Compound  Case  Theory  Remark  q (stable for all E_F in the 4H-SiC gap) [e]
Si dangling bond (two C, one N back bonds) with the Si exchanged for Sb, near the nitrided SiO2–4H-SiC(11-20) interface  d = 0.7 Å into 4H-SiC from interface 1  TASK  one site in one model; shallow levels aren't counted  0.00